Calculated properties

| Formula | Space group | System | Theory | V/N [Å3/atom] |
|---|---|---|---|---|
| cubic Ca2Si | Fm-3m | - | HSE06 hybrid DFT | 30.8 |
| triclinic KB3S5 | P1 | ε_[010] = +2.4%, uniaxial | HSE06 hybrid DFT | 21.7 |
| orthorhombic Sr4Pd4Sb3As | Imm2 | - | optB88-vdW | 27.1 |
| monoclinic Li2HgSiS3Se | Cm | - | r²SCAN+D3(BJ)-ATM | 21.0 |